DFT results

| formula | space group | system | functional | remark | result |
|---|---|---|---|---|---|
| orthorhombic ordered Mg$_{0.25}$Cd$_{0.5}$Zn$_{0.25}$S$_{0.25}$Te$_{0.75}$ | Amm2 | - | DFT (PBEsol) | - | calculated energy gap 0.29 eV |
| rhombohedral C1 Ge9 | R3m | under uniaxial strain of -1.6% in the [0001] direction | HSE06 hybrid DFT | - | electronic DOS in a window of about ±0.2 eV centered on the Fermi energy 0.053 states/eV per atom; strain energy 3.010 meV/atom; uniaxial stress σ (positive in tension) -2.916 GPa |
| SrH2PbO2BrCl | Cm | - | DFT (PBEsol) | - | transverse sound velocity v$_{t}$ of the polycrystalline aggregate 1.558 km s⁻¹; Debye temperature (elastic) 197.7 K |
| tetragonal Au1 Cs2 H5 | I4mm | - | WC | - | calculated energy gap 1.52 eV |
| CaYS2 | R-3m | - | r2SCAN meta-GGA | - | calculated energy gap 0.00 eV |
| Ca2In3GaTe8 | Pm | +1.2% biaxial strain in the (010) plane | HSE06 hybrid DFT | without LO-TO splitting | highest-frequency Γ mode without LO–TO splitting 216 cm⁻¹ |
| tetragonal Mg3 Pd4 Ta1 | P4/mmm | - | PET-OMat-S (machine-learned potential) | - | lowest optical-branch frequency at the BZ center (negative for an imaginary mode) 56.66 cm⁻¹ |
| Ba2ScO3F | P4/nmm | - | HSEsol | - | calculated smallest direct gap 5.182 eV; harmonic average of the effective mass of holes over crystal directions 2.231 m₀ |